Calculations on orthorhombic OsPaY (201) in Pnma, #62 with r2SCAN yield an electron work function of 3.14 eV.
Calculations on monoclinic H$_{30}$Li$_{6}$Mn$_{5}$Nb$_{4}$ (30$\bar{1}$) in C2/m, #12 with r2SCAN yield an electron work function of 3.44 eV.
Calculations on niobium trisulphide-HP (001) with r2SCAN+rVV10 yield an electron work function of 4.60 eV.
Calculations on cubic InTiV$_{2}$ (100) in Fm$\bar{3}$m, #225 with r2SCAN yield an electron work function of 3.94 eV.
With PBEsol, we obtain for the (20-1) surface of Ca6CoPd8Si3 in C2/m (no spin) an electron work function of 2.73 eV.
Calculations on cubic InMnTi$_{2}$ (110) in Fm$\bar{3}$m, #225 with r2SCAN yield an electron work function of 4.46 eV.
Calculations on the (103) surface of WFeB in Pnma with r2SCAN yield an electron work function of 4.54 eV.
Calculations on the (11-20) surface of Re3Fe4Pd in P-6m2 with r2SCAN yield an electron work function of 4.51 eV.